Crystal & Symmetry & Case & Method & Remark & Result & observed \\
\hline
erniggliite (Tl$_{2}$As$_{2}$SnS$_{6}$) & - & - & DFT-PBE & doubtful & one-third of the trace of the high-frequency dielectric tensor 8.162; directionally averaged long-wavelength refractive index 2.857 & - \\
Zr$_{3}$Si & P4$_{2}$/n & - & DFT-r2SCAN & - & mean atomic volume 20.7 A^3/atom & - \\
Zr6TiTe2 & P-62m & - & DFT-PBEsol & - & density of states within about 0.2 eV of the Fermi energy 0.808 states/eV per atom & - \\
wurtzite GaAs & P63mc & - & DFT-PBEsol & - & Voigt–Reuss–Hill shear modulus 42.77 GPa; VRH-averaged elastic modulus E 106.5 GPa; elastic modulus C$_{11}$ 132.9 GPa; elastic modulus C$_{12}$ 45.27 GPa; elastic modulus C$_{13}$ 29.13 GPa & GaAs (F-43m): shear modulus 48.7 GPa, Young's modulus 119 GPa (single crystal) \\
GeSSe & - & atomically thin sheet & DFT-PBE & doubtful & conduction band minimum below the vacuum level 5.87 eV & - \\
ZrSnSSe3 & - & sheet, +1.2% uniaxial strain along a shortest lattice vector & HSE03 & doubtful: the run may have ended in a false, metastable or unconverged electronic or spin state & E$_{vac}$ − E$_{F}$ 6.36 eV & - \\
Pd3P2S8 & P-3m1 & +3% uniaxial strain along [1-100], other dimensions held & HSE06@PBE & - & calculated minimum vertical band gap 2.727 eV & - \\
Ni$_{3}$PdGe$_{4}$ & Pm & +3% shear strain between [001] and [010] & SevenNet-0 (machine-learned potential) & - & total energy per atom referenced to zero strain 1.242 meV atom⁻¹; σ$_{shear}$ 0.914 GPa & - \\
PbZnSe$_{2}$ & P$\bar{6}$m2 & - & rev-vdW-DF2 & doubtful & D$_{calc}$ 5.788 g/cm^3; c 17.48 Å & - \\
Al$_{2}$TaSbO$_{8}$ & P2 & - & r²SCAN+rVV10 & doubtful: it includes the strain energy of another functional's geometry & ΔE$_{f}$ -2.87 eV atom⁻¹ & - \\
HfZr$_{2}$TiSi$_{8}$ & Cm & +6.75% shear strain between [001] and [010] & DFT-PBE & - & density of states within about 0.4 eV of the Fermi energy 0.277 states/eV per atom; total energy per atom referenced to zero strain 25.15 meV atom⁻¹; σ$_{shear}$ 7.358 GPa & - \\
nickeline (NiAs) & P63/mmc & +2% biaxial strain in the (10-10) plane & PET-OMat-S (machine-learned potential) & - & frequency of the lowest Γ-point optical mode (negative values denote imaginary frequencies) 111.6 1/cm & - \\